Simulation summary

Within r2SCAN on r2SCAN+rVV10 geometries, wurtzite GaN with La replacing Ga at the 180° domain wall on (21-30) (IDB*-type boundary kinked every 2½ cells, advancing by displacement of its kinks, defect in the 0 charge state, 87 Å² of wall per defect) (remark: not checked against measurements) is found to have a barrier for the wall to step through the defect (easier direction) of 0.815 eV, a barrier for the wall to step through the defect (harder direction) of 0.843 eV, a highest overall climb for the wall to pass the defect (easier direction) of 1.327 eV, a highest overall climb for the wall to pass the defect (harder direction) of 1.410 eV and a barrier for the same area of wall without the defect of 1.135 eV. gaseous IrCp(thf)⁻ (quartet, in loosely held pieces, anion of: (cyclopentadienyl)(tetrahydrofuran)iridium) was studied in ωB97X-D3(BJ) (remark: a ground state's spin is unsure), where its Hirshfeld charge on the Ir atom equals -0.34 e and its Hirshfeld spin population on the Ir atom equals 2.44. Within DFT-r2SCAN, an O atom (bonded to 4 Zn; 3.13 Å from the defect) at an O vacancy (charge +2; the missing O was bonded to 1 In, 1 Ga and 2 Zn; nearest metals Ga at 2.0 Å, Zn at 2.1 Å, Zn at 2.6 Å, In at 2.7 Å and Zn at 3.2 Å) in a-In–Ga–Zn–O with cation ratio In:Ga:Zn = 1:1:4 (remark: not checked against measurements; a learned potential made the glass; includes a lasting rearrangement of the glass; without the cell's charged background, about 0.2 eV higher per unit of positive charge; with the core hole its sign may differ) is found to have an initial-state O 1s binding-energy shift (relative to its element's mean in the defect-free film) of 0.15 eV and an initial-state O 1s binding-energy shift (relative to the same atom without the defect) of 0.39 eV. Within RPBE//rev-vdW-DF2, the reaction 5 TaF5(g) + 7/2 H2(g) + 6 NH3(g) → Ta5N6(s) + 25 HF(g) (remark: this method missed its lab check, putting depositions too far uphill) is found to have an electronic reaction energy of 20.87 eV, a reaction free energy with each gas at 1 bar (200 °C) of 14.65 eV, a reaction free energy with each gas at 1 bar (300 °C) of 13.41 eV and a reaction free energy with each gas at 1 bar (400 °C) of 12.15 eV.